* first transition state in the aqueous cleavage of the Si-N bond of Si(NHSiH3)3-NH2 (a cluster model of silicon nitride) by water (helped by ethylenediamine), 3 further explicit waters, etchant at 1 mol/L, associative path; at this point: Si-O forms and H transfer: B3LYP-D4/C-PCM internuclear distance of the scissile Si–N bond to the leaving group 1.758 Å, abs(ν<sub>imag</sub>) 812 cm-1, forming Si–O bond distance 1.934 Å, entering group–reaction centre–leaving group angle 86 degrees
* 2nd Si-N hydrolysis intermediate (Si nitride model cluster: Si(OH)<sub>3</sub>-NH<sub>2</sub>, assisting species: NH<sub>3</sub>, solvent: water), 3 further explicit waters, etchant at 1 mol/L, associative path; at this point: adduct: B3LYP-D4/C-PCM internuclear distance of the scissile Si–N bond to the leaving group 1.993 Å
* the fourth intermediate in the aqueous cleavage of the Si-N bond of Si(NH2)3-N(SiH3)2 (a cluster model of silicon nitride) by acid hydrolysis with H3O⁺, 3 further explicit waters, etchant at 1 mol/L, associative path; at this point: adduct: B3LYP-D4/C-PCM internuclear distance of the scissile Si–N bond to the leaving group 1.958 Å
* the first intermediate in the aqueous cleavage of the Si-N bond of SiH(NH2)2-NHSiH3 (a cluster model of hydrogen-rich nitride or polysilazane) by H3PO4, 3 further explicit waters, etchant at 1 mol/L, associative path; at this point: adduct: B3LYP-D4/C-PCM internuclear distance of the scissile Si–N bond to the leaving group 1.732 Å, internuclear separation R(Si–O) of the new bond 1.815 Å, angle subtended at the central atom by the added group and the leaving group 90 degrees
* the third intermediate in the aqueous cleavage of the Si-N bond of Si(OH)2-NH in the ring Si(OH)2NH(SiH2NH)3 (a cluster model of silicon nitride) by F⁻, 3 further explicit waters, etchant at 1 mol/L, associative path; at this point: adduct: B3LYP-D4/C-PCM internuclear distance of the scissile Si–N bond to the leaving group 2.023 Å, internuclear separation R(Si–F) of the new bond 1.737 Å, angle subtended at the central atom by the added group and the leaving group 176 degrees
* intermediate in the aqueous cleavage of the Si-N bond of Si(OH)3-NHSi(CH3)3 (a cluster model of SiCN) by water, 3 further explicit waters, in pure water, associative path; at this point: adduct: B3LYP-D4/C-PCM internuclear distance of the scissile Si–N bond to the leaving group 1.981 Å
* the fourth intermediate in the aqueous cleavage of the Si-N bond of Si(NH2)3-N(SiH3)2 (a cluster model of silicon nitride) by HF with acetic acid, 3 further explicit waters, etchant at 1 mol/L, its parts already together, associative path; at this point: adduct: B3LYP-D4/C-PCM internuclear distance of the scissile Si–N bond to the leaving group 1.839 Å
* fifth intermediate in the aqueous cleavage of the Si-N bond of Si(NHSiH3)3-NH2 (a cluster model of silicon nitride) by water (helped by H3PO4), 3 further explicit waters, etchant at 1 mol/L, associative path; at this point: adduct: B3LYP-D4/C-PCM internuclear distance of the scissile Si–N bond to the leaving group 1.996 Å, internuclear separation R(Si–O) of the new bond 1.666 Å, angle subtended at the central atom by the added group and the leaving group 86 degrees
* first intermediate in the aqueous cleavage of the Si-N bond of Si(NH2)2-NH in the ring Si(NH2)2NH(SiH2NH)2 (a cluster model of silicon nitride) by H3PO4, 3 further explicit waters, etchant at 1 mol/L, associative path; at this point: adduct: B3LYP-D4/C-PCM internuclear distance of the scissile Si–N bond to the leaving group 1.787 Å, internuclear separation R(Si–O) of the new bond 1.809 Å, angle subtended at the central atom by the added group and the leaving group 93 degrees
* the second transition state in the aqueous cleavage of the Si-N bond of SiF3-NH2 (a cluster model of silicon nitride) by water (helped by H3PO4), 3 further explicit waters, etchant at 1 mol/L, associative path; at this point: 2 H transfers: B3LYP-D4/C-PCM internuclear distance of the scissile Si–N bond to the leaving group 1.748 Å, abs(ν<sub>imag</sub>) 664 cm-1
* second intermediate in the aqueous cleavage of the Si-N bond of Si(OH)2-NH in the ring Si(OH)2NH(SiH2NH)2 (a cluster model of silicon nitride) by HF with H3O⁺, 3 further explicit waters, etchant at 1 mol/L, its parts already together, associative path; at this point: adduct: B3LYP-D4/C-PCM internuclear distance of the scissile Si–N bond to the leaving group 2.005 Å, internuclear separation R(Si–F) of the new bond 1.680 Å, angle subtended at the central atom by the added group and the leaving group 176 degrees
* third transition state in the aqueous cleavage of the Si-N bond of Si(OH)3-N(SiH3)2 (a cluster model of silicon nitride) by F⁻ with NH4⁺, 3 further explicit waters, etchant at 1 mol/L, its parts already together, associative path; at this point: Si-N breaks and H transfer: B3LYP-D4/C-PCM internuclear distance of the scissile Si–N bond to the leaving group 2.382 Å, abs(ν<sub>imag</sub>) 201 cm-1
* the first intermediate in the aqueous cleavage of the Si-N bond of Si(NH2)3-NHSiH3 (a cluster model of silicon nitride) by water (helped by H3PO4), 3 further explicit waters, etchant at 1 mol/L, associative path; at this point: adduct: B3LYP-D4/C-PCM internuclear distance of the scissile Si–N bond to the leaving group 1.770 Å, internuclear separation R(Si–O) of the new bond 1.883 Å, angle subtended at the central atom by the added group and the leaving group 89 degrees
* second transition state in the aqueous cleavage of the Si-N bond of Si(NH2)2(OH)-NHSiH3 (a cluster model of silicon nitride) by HF with H3O⁺, 3 further explicit waters, etchant at 1 mol/L, its parts already together, associative path; at this point: 2 H transfers: B3LYP-D4/C-PCM internuclear distance of the scissile Si–N bond to the leaving group 1.724 Å, abs(ν<sub>imag</sub>) 408 cm-1
* third intermediate in the aqueous cleavage of the Si-N bond of Si(NH2)2F-NHSiH3 (a cluster model of silicon nitride) by HF2⁻ with NH4⁺, 3 further explicit waters, etchant at 1 mol/L, its parts already together, associative path; at this point: adduct: B3LYP-D4/C-PCM internuclear distance of the scissile Si–N bond to the leaving group 1.780 Å
* first transition state in the aqueous cleavage of the Si-N bond of Si(OSi(OH)3)(OH)2-NHSiH3 (a cluster model of nitride with silica on it) by acid hydrolysis with H3O⁺, 3 further explicit waters, etchant at 1 mol/L, associative path; at this point: Si-O forms: B3LYP-D4/C-PCM internuclear distance of the scissile Si–N bond to the leaving group 1.866 Å, abs(ν<sub>imag</sub>) 140 cm-1, forming Si–O bond distance 2.339 Å, entering group–reaction centre–leaving group angle 176 degrees
* first transition state (TS1) of aqueous Si–N bond cleavage by H2O, assisted by H<sub>3</sub>PO<sub>4</sub>, in the Si(NH<sub>2</sub>)<sub>2</sub>(OH)-N(SiH<sub>3</sub>)<sub>2</sub> cluster model of silicon nitride, 3 further explicit waters, etchant at 1 mol/L, associative path; at this point: Si-O forms: B3LYP-D4/C-PCM internuclear distance of the scissile Si–N bond to the leaving group 1.712 Å, abs(ν<sub>imag</sub>) 45 cm-1, forming Si–O bond distance 2.616 Å, entering group–reaction centre–leaving group angle 84 degrees
* the third intermediate in the aqueous cleavage of the Si-N bond of Si(NH2)3-N(SiH3)2 (a cluster model of silicon nitride) by HF2⁻ with NH4⁺, 3 further explicit waters, etchant at 1 mol/L, its parts already together, associative path; at this point: adduct: B3LYP-D4/C-PCM internuclear distance of the scissile Si–N bond to the leaving group 1.842 Å
* gas-phase proton-transfer reaction SiHCl<sub>3</sub> + N<sub>2</sub>H<sub>4</sub> → SiHCl<sub>2</sub>NHNH<sub>2</sub> + HCl: ωB97X-D3(BJ) distance between the newly bonded Si and N atoms in the first product 1.70 Å, Si-N Mayer BO (bond formed, product 1) 1.25, Si Hirshfeld charge (first product) 0.38 e, length of the newly formed H–Cl bond in the second product 1.28 Å, Mayer bond order of the second product's new hydrogen–chlorine bond 0.99
* first transition state in the aqueous cleavage of the Si-N bond of Si(NH2)2(OH)-NHSiH3 (a cluster model of silicon nitride) by water (helped by acetic acid), 3 further explicit waters, etchant at 1 mol/L, associative path; at this point: Si-O forms: B3LYP-D4/C-PCM internuclear distance of the scissile Si–N bond to the leaving group 1.711 Å, abs(ν<sub>imag</sub>) 116 cm-1, forming Si–O bond distance 2.347 Å, entering group–reaction centre–leaving group angle 82 degrees
* C<sub>6</sub>H<sub>5</sub>NH<sub>2</sub> + Si(NH<sub>2</sub>)(OSiH<sub>3</sub>)<sub>3</sub> → NH<sub>3</sub> + Si(OSiH<sub>3</sub>)<sub>3</sub>(NHC<sub>6</sub>H<sub>5</sub>) transition state (gas phase), singlet path; second reactant: a molecular model of an amino group on oxide; surface modeled: silicon oxynitride: ωB97X-D3(BJ) forming Si–N bond length 1.92 Å, Mayer's bond order for the nascent silicon-nitrogen bond 0.77
* first intermediate in the aqueous cleavage of the Si-N bond of Si(NHSiH3)(OSiH3)(OH)-NHSiH3 (a cluster model of silicon oxynitride) by acid hydrolysis with H3O⁺, 3 further explicit waters, etchant at 1 mol/L, associative path; at this point: adduct: B3LYP-D4/C-PCM internuclear distance of the scissile Si–N bond to the leaving group 1.976 Å
* fourth transition state in the aqueous cleavage of the Si-N bond of Si(NH2)2-NH in the ring Si(NH2)2NH(SiH2NH) (a cluster model of silicon nitride) by water (helped by H3PO4), 3 further explicit waters, etchant at 1 mol/L, associative path; at this point: Si-O forms and H transfer: B3LYP-D4/C-PCM internuclear distance of the scissile Si–N bond to the leaving group 1.984 Å, abs(ν<sub>imag</sub>) 123 cm-1, forming Si–O bond distance 2.453 Å, entering group–reaction centre–leaving group angle 84 degrees
* the third transition state in the aqueous cleavage of the Si-N bond of Si(OH)2-NH in the ring Si(OH)2NH(SiH2NH)3 (a cluster model of silicon nitride) by HF2⁻, 3 further explicit waters, etchant at 1 mol/L, associative path; at this point: Si-N breaks: B3LYP-D4/C-PCM internuclear distance of the scissile Si–N bond to the leaving group 2.485 Å, abs(ν<sub>imag</sub>) 154 cm-1
* gaseous Si(NCO)4, name: tetrakis(isocyanato)silane: ωB97X-D3(BJ) Si–N distance (center to ligand) 1.685 Å, smallest N–Si–N bond angle 108 degrees, largest nitrogen–silicon–nitrogen bond angle 110 degrees
* second transition state in the aqueous cleavage of the Si-N bond of Si(NHSiH3)(OSiH3)(OH)-NHSiH3 (a cluster model of silicon oxynitride) by HF, 3 further explicit waters, etchant at 1 mol/L, associative path; at this point: Si-N breaks: B3LYP-D4/C-PCM internuclear distance of the scissile Si–N bond to the leaving group 2.584 Å, abs(ν<sub>imag</sub>) 110 cm-1
* intermediate in the aqueous cleavage of the Si-N bond of Si(NHSiH3)2(OH)-NHSiH3 (a cluster model of silicon nitride) by NH3, 3 further explicit waters, etchant at 1 mol/L, associative path; at this point: adduct: B3LYP-D4/C-PCM internuclear distance of the scissile Si–N bond to the leaving group 2.080 Å
* second intermediate minimum on the reaction profile for Si–N scission by HF<sub>2</sub>⁻ in the water-solvated silicon nitride model cluster Si(NH<sub>2</sub>)<sub>3</sub>-NH<sub>2</sub>, 3 further explicit waters, etchant at 1 mol/L, associative path; at this point: adduct: B3LYP-D4/C-PCM internuclear distance of the scissile Si–N bond to the leaving group 2.014 Å, internuclear separation R(Si–F) of the new bond 1.725 Å, angle subtended at the central atom by the added group and the leaving group 179 degrees
* the second transition state in the aqueous cleavage of the Si-N bond of Si(OH)-NH at a corner of the cage Si4(NH)6, whose other corners bear H (a cluster model of silicon nitride) by acid hydrolysis with H3O⁺, 3 further explicit waters, etchant at 1 mol/L, associative path; at this point: Si-N breaks and H transfer: B3LYP-D4/C-PCM internuclear distance of the scissile Si–N bond to the leaving group 2.351 Å, abs(ν<sub>imag</sub>) 138 cm-1
* third transition state in the aqueous cleavage of the Si-N bond of Si(NHSiH3)(NH2)2-NH2 (a cluster model of silicon nitride) by HF with H3O⁺, 3 further explicit waters, etchant at 1 mol/L, its parts already together, associative path; at this point: 2 H transfers: B3LYP-D4/C-PCM internuclear distance of the scissile Si–N bond to the leaving group 1.783 Å, abs(ν<sub>imag</sub>) 401 cm-1
* the first transition state in the aqueous cleavage of the Si-N bond of SiH(NH2)2-NHSiH3 (a cluster model of hydrogen-rich nitride or polysilazane) by H3PO4, 3 further explicit waters, etchant at 1 mol/L, associative path; at this point: Si-O forms: B3LYP-D4/C-PCM internuclear distance of the scissile Si–N bond to the leaving group 1.707 Å, abs(ν<sub>imag</sub>) 84 cm-1, forming Si–O bond distance 2.366 Å, entering group–reaction centre–leaving group angle 79 degrees
* the second transition state in the aqueous cleavage of the Si-N bond of Si(NH2)3-N(SiH3)2 (a cluster model of silicon nitride) by F⁻, 3 further explicit waters, etchant at 1 mol/L, associative path; at this point: Si-N breaks: B3LYP-D4/C-PCM internuclear distance of the scissile Si–N bond to the leaving group 2.794 Å, abs(ν<sub>imag</sub>) 71 cm-1